monoclinic Pb₃SSe₂ [C2/c]; BEEF-vdW; enthalpy of formation -0.61 eV/atom
monoclinic YPb₂NbO₆ [C2/m]; r2SCAN+rVV10; enthalpy of formation -2.57 eV/atom
orthorhombic V₂Fe [Cmcm]; r²SCAN; enthalpy of formation -0.01 eV/atom
monoclinic YIn₂GaN₄ [Pm]; SevenNet-0 (machine-learned potential); enthalpy of formation -0.43 eV/atom